DFT results

tetragonal ReGaSi (space group P4/nmm), conduction electrons | HSE06 with spin–orbit coupling | thermoelectric power (TEP) at room temperature with doping of 1e+18 per cubic centimetre -534 μV K⁻¹ | thermoelectric power (TEP) at room temperature with doping of 1e+19 per cubic centimetre -338 μV K⁻¹ | thermoelectric power (TEP) at room temperature with doping of 1e+20 per cubic centimetre -158 μV K⁻¹ | thermoelectric power (TEP) at room temperature with doping of 1e+21 per cubic centimetre -53 μV K⁻¹